Calculated properties

formula & symmetry & case & experiment & functional & result \\
\hline
SrCrF4 & I4/mcm & neutral Sr interstitial, 24-atom cell & - & AM05+U & net spin moment of the cell 18 μB; largest spin moment on one atom 4.503 μB \\
CsUAgSe$_3$ (cesium uranium silver selenide) & Cmcm, No. 63 & - & - & PBEsol+SOC & density of states within about 0.4 eV of the Fermi level 0.839 states/eV per atom; largest spin moment on one atom 1.651 μB; largest orbital moment on one atom, in size 2.645 μB \\
BaLaAl$_2$Ge$_2$ (barium lanthanum aluminum germanide) & P-3m1, No. 164 & neutral La monovacancy (VLa), supercell of 54 atoms & - & DFT (r2SCAN) & mean outward shift of the defect site's first shell of neighbours -0.087 Å; largest shift of a host atom 0.289 Å \\
CuInS$_2$ (copper indium sulfide) & R3m, No. 160 & (11-20) facet, 5.8 Å thick film & CuInS2 (I-42d): ionisation energy 5.05 eV & DFT (r2SCAN) & ionization energy 4.86 eV \\
In$_2$CrAlO$_6$ (indium chromium aluminum oxide) & R3, No. 146 & - & - & PBEsol+DMFT & largest lasting moment of a d shell in the paramagnet 2.936 μB; largest instantaneous moment of a d shell 3.066 μB \\
Be-Au compound Be$_{12}$Au & I4/mmm, No. 139 & substitutional Cu on the Au site (CuAu), 1/4 substitution & - & DFT (r2SCAN) & lattice constant a 7.297 Å; lattice constant c 4.248 Å; mean distance from the doped site to its 20 nearest neighbours 2.684 Å; change in volume per atom -0.984 % \\
Y-Pd-Zn compound Y$_3$PdZn$_2$ & P4/mmm, No. 123 & - & - & optB88-vdW & density of states within about 0.2 eV of the Fermi level 0.700 states/eV per atom \\
Ag$_3$PS$_4$ & Pmn2$_1$, No. 31 & substitutional Cr on the P site (CrP), 1/4 substitution & - & r²SCAN+rVV10 & net spin moment of the cell 1 μB; largest spin moment on one atom 1.374 μB \\